First-principles data

r²SCAN gives Ac5GaTe4 (I4/m) a net magnetic moment of 0.00 μB per atom.